DFT results

Mo5C2 (#15), interstitial Co atom; r²SCAN; Co–host binding energy for a single guest atom -2.91 eV; ΔV on adding one Co atom 11.8 Å^3; change in total magnetic moment of the cell on adding one Co atom 0.00 μB
LuSc2N3 (#164); r²SCAN; total magnetic moment per atom 0.00 μB/atom